Within MACE-MPA-0 (machine-learned potential), Al4PBiSb2 [I-42m] is found to have an elastic constant C44 of 32.09 GPa, a Poisson's ratio (Hill average) of 0.317, a longitudinal speed of sound in a polycrystal of 4.493 km/s, a transverse speed of sound in a polycrystal of 2.326 km/s and an elastic Debye temperature of 255.3 K.
ordered Ba0.5Sr0.5O2 [C2/m] was studied in SevenNet-0 (machine-learned potential), where its shear modulus (Hill average) equals 23.53 GPa, its Young's modulus (Hill average) equals 61.81 GPa, its Poisson's ratio (Hill average) equals 0.313, its longitudinal speed of sound in a polycrystal equals 4.208 km/s, its transverse speed of sound in a polycrystal equals 2.194 km/s and its elastic Debye temperature equals 287.9 K.
Within PBEsol, NaBiZr2O6 [C2/m] is found to have a mean electron effective mass of 1.47 m_e.
Within LDA, V4Mn3Ru [Pmmm] is found to have a density of states within about 0.2 eV of the Fermi level of 0.623 states/eV per atom.
MgCePd2P2 [P-3m1] was studied in PET-OMat-S (machine-learned potential) (remark: without LO-TO splitting), where its highest zone-center phonon frequency equals 283 cm-1.
Within PBEsol, VGeO4 [Pmmn] is found to have a net magnetic moment of 0.17 μB/atom.
Within r2SCAN, 14H-SiC is found to have a mean electron effective mass of 0.46 m_e. In the lab, SiC (phase not stated) shows an electron mass of 0.6 m_e (mean value).
Within SCAN+rVV10, SrAg6Si2 [P4/mmm] (with the lattice vectors of CaAg6Si2) is found to have a density of states within about 0.2 eV of the Fermi level of 0.270 states/eV per atom.
ordered LaAs0.8Sb0.2 [I4/mmm] was studied in PBEsol, where its volume equals 29.5 Å³/atom.
Within r2SCAN, In4GaAlSb6 [Cm] is found to have a volume of 33.1 Å³/atom.
V2GaC [P63/mmc] (-1.2% biaxial strain in the (10-10) plane) was studied in HSEsol, where its volume equals 11.1 Å³/atom.
L12 TiAl3 [Pm-3m] (+1.5% biaxial strain in the (001) plane) was studied in rSCAN, where its volume equals 15.8 Å³/atom.